At the HSE06 with 40% exact exchange level, cubic CsYbBr3 (cesium ytterbium bromide) [Pm-3m] (share: 40) shows an Eg (HSE06, α = 40%) of 4.55 eV.